DFT results

Calculations on the Sc-Pt-Hg compound ScPt2Hg (No. 123) with LAK yield an E_form of -0.56 eV/atom.
With HSE06, we obtain for lead tin zinc selenide (Pb2SnZn2Se5) (No. 107) (remark: doubtful: it includes the strain energy of another functional's geometry) an E_form of -0.45 eV/atom.
With mBEEF, we obtain for the Hf-Ru-Cu compound HfRu2Cu (No. 123) an E_form of -0.26 eV/atom.
Calculations on lanthanum gold zinc germanide (LaAu2ZnGe) (No. 129) with r²SCAN yield an E_form of -0.66 eV/atom.